Simulation summary

We ran vdW-DF2 on Y4Sc2WO12 in P1, triclinic and found that its Sc6WO12–Y6WO12 mixing energy (R-3 endmembers as reference) is 9.642 meV atom⁻¹.